First-principles data

r²SCAN+rVV10 predicts that the reaction HfCl4 → HfCl3* + Cl* at a full inhibitor layer of dichlorodimethylsilane (bound by SiMe2Cl2 + H* → SiC2H6Cl* + HCl; 3.3 per nm²) on a-HfO2 with a surface OH coverage of 6.7 per nm² (A = 1.19 nm² per cell) (remark: not checked against measurements; one patch of a glass that a learned potential made) has a final-state energy with products adsorbed, relative to reactants at infinite separation of 0.58 eV. r²SCAN+rVV10 predicts that the reaction [C3H7O]* + MoO2Cl2 → Cl* + [C3H7O]MoO2Cl at a full inhibitor layer of isopropanol (bound by iPrOH → C3H7O* + ½ H2; 5.0 per nm²) on bare TiN(100) (1.78 nm² cell) (remark: not checked against measurements) has a reaction energy to the fully separated products, referenced to the separated reactants of 0.20 eV. optB88-vdW//r²SCAN+rVV10 gives the reaction NiCp2 → Ni(C5H5)* + C5H5* (NiCp2 = bis(cyclopentadienyl)nickel) at a full inhibitor layer of (dimethylamino)trimethylsilane (bound by SiMe3(NMe2) → SiC5H14N* + ½ H2; 1.9 per nm²) on bare Ru(0001) surface (A = 1.57 nm² per cell) (remark: not checked against measurements; the inhibitors move aside, over an unknown barrier) a final-state energy with products adsorbed, relative to reactants at infinite separation of -2.28 eV. rev-vdW-DF2//r²SCAN+rVV10 gives the reaction Mo(cht)(CO)3 → C10H7MoO3* + H* (by C-H scission; Mo(cht)(CO)3 = tricarbonyl(cycloheptatriene)molybdenum) at a full inhibitor layer of butanal (bound by butanal → C4H7O* + ½ H2; 4.0 per nm²), less one molecule per cell, on bare W(110) surface (A = 1.48 nm² per cell) (remark: not checked against measurements; no path to this product was searched; the inhibitors move aside, over an unknown barrier) a final-state energy with products adsorbed, relative to reactants at infinite separation of -0.98 eV.